Computed values

Bi2S2Se (space group R-3m), free-standing 2D crystal, 2 layers by PBEsol+D3(BJ) -> IP 6.12 eV
KHS(11-20) (space group R3m), 4.9 Å film by HISS -> IP 6.08 eV
ScBi3O6 (space group P21/c), (010) surface, 6.2 Å film by r2SCAN+rVV10 -> IP 5.68 eV
CrCa2N3(100) (space group P-1), 14.1 Å film by revTPSS -> IP 2.40 eV
ZrSeHI (space group R3m), free-standing 2D crystal, 1 layer by HSE06+D3(BJ) (remark: doubtful) -> IP 4.99 eV
CdLiPSe4(100) (space group I-4), 12.4 Å film by r2SCAN meta-GGA -> IP 6.10 eV
CaLa2ZrO6 (space group P21/c), (010) surface, 9.0 Å film by DFT (PBEsol) -> IP 5.34 eV
HgCd4Se2Te3(010) (space group R3m), 9.0 Å film by PBEsol+D3(BJ) -> IP 5.41 eV
HfO2 (space group Pca21), (110) surface, 10.9 Å film by r2SCAN meta-GGA -> IP 5.90 eV
Al2In2NP3(11-20) (space group P3m1), 9.6 Å film by mTASK -> IP 5.37 eV
TiZr3S8, neutral missing Zr atom (v(Zr)) in a sheet, 36-atom cell by DFT-LDA -> IP 6.59 eV
PbCdOCl2 (space group P21/c), (010) surface, 12.0 Å film by r2SCAN meta-GGA -> IP 7.21 eV